Task: estimate the r²SCAN result for N_O near the a-Al2O3/a-InGaZnO4 interface (at a depth of 2.6 Å in amorphous Al2O3 from interface 2, 2-fold coordinated by Al) (remark: one site in one model; the glass itself may hold the carrier; its depth differs with its charge; the same calculation in HSE06 missed its lab check).
Answer: trap energy ET − EV for the +1/0 transition, with respect to the a-InGaZnO4 valence band 0.92 eV

Task: estimate the TASK result for interstitial oxygen near the interface between amorphous SiO2 and the underlying amorphous InGaZnO4 (4.7 Å inside amorphous InGaZnO4 from interface 1, 1×Ga + 1×In + 1×O bonding in charge state +2, 2×Ga + 2×In in charge state -2) (remark: one site in one model; one charge is only metastable; the glass itself may hold the carrier; the defect moves or rebonds away from this site; its depth differs with its charge; the same calculation in HSE06 missed its lab check).
Answer: trap energy ET − EV for the +2/0 transition, with respect to the a-InGaZnO4 valence band -0.06 eV and trap energy ET − EV for the +1/0 transition, with respect to the a-InGaZnO4 valence band -0.06 eV

Q: What does HISS give for Zn_Hf near the a-HfO2/a-InGaZnO4 interface (at a depth of 0.5 Å in amorphous HfO2 from interface 2, 8-fold coordinated by O) (remark: one site in one model; includes a wider rearrangement of the stack; involves a charge at which the stack's own anions bond to each other; not converged with the cell's size; the same calculation in HSE06 missed its lab check)?
A: The trap energy ET − EV for the +2/0 transition, with respect to the a-InGaZnO4 valence band is 1.88 eV.